DFT results

According to TASK on r²SCAN geometries, MgZnO2 (Pmc21) with Al on 12.5% of the Mg sites (2.6×10²¹ cm⁻³) (ordered alloy, periodic array of neutral dopants, at the undoped r2SCAN lattice, no spin-orbit coupling) (remark: the same calculation in HSE06 missed its lab check) has a Fermi level with the valence band maximum set to zero of 5.071 eV, a shift of the absorption edge to higher energy of 1.319 eV, an electron optical mass of 0.596 m₀ and an unscreened plasma frequency of 2.48 eV.

According to TASK on r²SCAN geometries, heavily Ta-doped In2O3 (Ia-3) with 1.56% substitution on the In sublattice (4.8×10²⁰ cm⁻³) (neutral impurity under periodic boundary conditions, site surrounded by 6 O, site-symmetry group 2, cell held at the undoped r2SCAN lattice, without spin-orbit coupling) (remark: the same calculation in HSE06 missed its lab check; another form is close in energy, and other methods may prefer it) has a Fermi level with the valence band maximum set to zero of 3.752 eV, a shift of the absorption edge to higher energy of 1.103 eV, an electron optical mass of 0.401 m₀ and an unscreened plasma frequency of 1.81 eV.